DFT results

HfSnO$_4$ [Pnc2]
functional: WC
remark: doubtful: it includes the strain energy of another functional's geometry
energy of formation: -2.62 eV/atom

HfZrTiN$_3$ [P3m1], (0001) biaxial strain, ε$_∥$ = +1%, ε$_⊥$ = 0
functional: WC
density of states within about 0.2 eV of the Fermi level: 0.347 states/eV per atom

SnGeSeTe [Pmn2$_1$]
functional: rev-vdW-DF2
lattice constant a: 4.202 Å
lattice constant b: 11.82 Å
lattice constant c: 4.473 Å
density: 5.947 g/cm³
mean distance to the nearest neighbour: 2.764 Å
shortest distance from Sn to its first shell of neighbours: 2.760 Å

RuTiO$_4$ [Cmmm]
functional: revPBE
net moment: 0.20 μB/atom

cubic lanthanum aluminum oxide
functional: GW (G0W0@PBE)
computed band gap: 4.65 eV
lab value: LaAlO3 (perovskite, R-3c): band gap = 5.6 eV

YGaAlN3 [Cm], +3% uniaxial strain along [100], other dimensions held
functional: DFT (PBE)
mean distance to the nearest neighbour: 2.000 Å
shortest distance from Ga to its first shell of neighbours: 1.972 Å
longest distance from Ga to its first shell of neighbours: 2.025 Å

Mo4S4Se3Te [P3m1]
functional: DFT-LDA
remark: doubtful: the gap is so narrow that the bands may be inverted
mean electron mass: 0.60 m_e

Ti$_4$Nb$_2$C$_3$N$_3$ [Pm], (001) in-plane biaxial strain of +0.8%
functional: DFT (PBEsol)
computed band gap: 0.00 eV

GeTa$_3$C$_3$Sn [R3m]
functional: PET-OMAD-S (machine-learned potential)
shear modulus (Hill average): 45.38 GPa
Young's modulus (Hill average): 124.5 GPa
elastic constant C11: 218.4 GPa
elastic constant C12: 105.1 GPa
elastic constant C13: 131.8 GPa
elastic constant C33: 306.1 GPa

HfZr$_4$CN$_4$ [R$\bar{3}$m], uniaxially strained by +4.5% along [0001], zero transverse strain
functional: DFT-LDA
mean distance to the nearest neighbour: 2.288 Å
shortest distance from Hf to its first shell of neighbours: 2.263 Å
longest distance from Hf to its first shell of neighbours: 2.263 Å

Ca$_2$ZnO$_3$ [Immm], (001) in-plane biaxial strain of +3.6%
functional: PET-OMat-S (machine-learned potential)
volume: 13.5 Å³/atom

MgZnO2 [P3m1], -1% biaxial strain in the (0001) plane
functional: DFT (PBE)
strain normal to the (0001) plane: 1.004 %

BaInCoO4 [P212121]
functional: PBE+U
computed gap between filled and empty bands at the mesh's k-points, which can be wider than the band gap (0 if under 0.1 eV): 1.64 eV

1T-hafnium(IV) selenide, (0001) in-plane biaxial strain of -1.5%
functional: optB88-vdW
lowest optical phonon at the zone centre (negative if imaginary): 89.57 cm⁻¹

Pb$_6$SeS$_5$ [C2/m], (010) in-plane biaxial strain of +1.5%
functional: DFT (PBE)
energy relative to the unstrained cell: 3.568 meV/atom
mean in-plane stress, positive in tension: 1.384 GPa

PdMg$_2$Zn [P4/mmm]
functional: revPBE
volume: 17.3 Å³/atom

RuPtNi$_2$Si$_4$ [Pm], ε_[100] = +3%, uniaxial
functional: DFT (PBEsol)
density of states within about 0.2 eV of the Fermi level: 0.296 states/eV per atom

NiAs-type NiTe [P63/mmc], +1% biaxial strain in the (0001) plane, other dimensions held
functional: MACE-MPA-0 (machine-learned potential)
remark: without LO-TO splitting
top optical phonon: 192 cm-1

Ba$_2$Sn$_2$O$_5$Te [I422], at p = 2 GPa
functional: DFT (r2SCAN)
lattice constant a: 6.075 Å
lattice constant c: 9.482 Å
density: 6.830 g/cm³
mean distance to the nearest neighbour: 2.370 Å

AlB$_3$P$_4$ [Imm2]
functional: GFN1-xTB (tight binding)
density of states within about 0.2 eV of the Fermi level: 0.141 states/eV per atom

TlMnVF$_6$ [P321]
functional: PBE+U
net moment: 0.78 μB/atom

zinc-blende tin monocarbide
functional: rev-vdW-DF2
computed smallest direct gap: 1.119 eV

AgCuS (copper silver sulfide) [Cmcm], (100) in-plane biaxial strain of +2.25%
functional: PET-MAD-S 1.6 (machine-learned potential)
energy relative to the unstrained cell: 1.897 meV/atom
mean in-plane stress, positive in tension: 0.701 GPa

zinc-blende GaP [F-43m], on the lattice of AlP
functional: GW (G0W0@PBE)
computed band gap: 2.13 eV
lab value: unstrained GaP (zinc blende, F-43m): band gap = 2.26 eV (indirect)